DFT results

r2SCAN+rVV10 gives Cr on W's site beside O on Se's site in free-standing monolayer 2H-WSe2 (remark: a lower bound, as the guest's own compounds aren't counted; not checked against measurements) a formation energy when neutral (W-rich, with Cr from bcc Cr and O from O2 gas) of -1.89 eV and a formation energy when neutral (Se-rich, with Cr from bcc Cr and O from O2 gas) of -2.70 eV.

r2SCAN+rVV10 gives Se_S in free-standing monolayer Janus 2H-MoSSe (remark: not checked against measurements) a formation energy when neutral (from solid Se and α-S) of 0.31 eV.

r2SCAN+rVV10 predicts that Y on Te's site in free-standing monolayer 2H-MoTe2 (remark: not checked against measurements) has a formation energy when neutral (from hcp Y and solid Te) of 0.98 eV.

HSE06 predicts that substitutional vanadium at the Zr site in free-standing monolayer 1T-ZrS₂ (remark: a hybrid suits the metal reservoir poorly; not checked against measurements) has a formation energy when neutral (from bcc V and hcp Zr) of 2.62 eV.

r2SCAN+rVV10 predicts that Fe substituting for Hf in free-standing monolayer 1T-HfS₂ (remark: not checked against measurements) has a formation energy when neutral (from bcc Fe and hcp Hf) of 5.29 eV.

HSE06 gives free-standing single layer of 1T-SnS₂ with one adsorbed nickel atom (remark: a hybrid suits the metal reservoir poorly; not checked against measurements) a formation energy when neutral (from fcc Ni) of 0.33 eV.

HSE06 predicts that substitutional tantalum on the molybdenum sublattice of an unsupported 2H-MoS₂ monolayer at 4% tensile biaxial strain (remark: a lower bound, as the guest's own compounds aren't counted; not checked against measurements) has a formation energy when neutral (Mo-rich, with Ta from bcc Ta) of -0.96 eV and a formation energy when neutral (S-rich, with Ta from bcc Ta) of -3.73 eV.

rev-vdW-DF2 predicts that Cl on S's site in free-standing monolayer WS2 (2H) under 2% biaxial tension (remark: depends on the cell's size; a carrier spreads over the cell; a lower bound, as the guest's own compounds aren't counted; not checked against measurements) has a formation energy when neutral (W-rich, with Cl from Cl2 gas) of 0.22 eV and a formation energy when neutral (S-rich, with Cl from Cl2 gas) of 1.45 eV.